## Sn-on-Ga substitutional defect near the amorphous HfO$_2$/amorphous InGaZnO$_4$ heterointerface, 6.2 Å into the amorphous InGaZnO4 from interface 1
TASK results
remark: one site in one model; shallow levels aren't counted
stable defect charge from VBM to CBM of amorphous InGaZnO$_4$: 1 e

## *AlBrI$_2$ → *AlBrI + *I on Al$_3$Ti(110) (Al-terminated)
RPBE//rev-vdW-DF2 results
activation energy from the adsorbed reactant: 0.02 eV
apparent activation barrier, referenced to the gas-phase reactant: -1.31 eV